DFT results

| crystal | symmetry | functional | result | experimental value |
|---|---|---|---|---|
| A15 V3Sb | Pm-3n | DFT (PBE) | shear modulus 80 GPa; Young's modulus 207 GPa | - |
| CsAgMg₂Te₃ | Ama2, no. 40 | r2SCAN+rVV10 | density 4.49 g/cm³; cohesive energy 3.03 eV/atom | - |
| rhombohedral TbOF | - | r2SCAN meta-GGA | density 8.08 g/cm³; energy above competing phases -39 meV/atom | TbOF (phase not stated): density 7.89 g/cm³ |
| Cs₂SiP₂ | Ibam, no. 72 | r2SCAN meta-GGA | density 3.53 g/cm³; energy above competing phases -119 meV/atom; cohesive energy 3.18 eV/atom | - |
| Cu₂AlBS₄ | Pmn2₁, no. 31 | r2SCAN+rVV10 | net moment 0.00 μB per atom | - |
| CuFeSe₂ | R3m, no. 160 | HSE06 hybrid DFT | computed band gap 0.44 eV | - |
| NiHfCl₆ | R-3, no. 148 | r2SCAN+U | computed band gap 2.96 eV | - |
| WSe2 | P63/mmc | r2SCAN+D4 | energy of formation -0.60 eV per atom | - |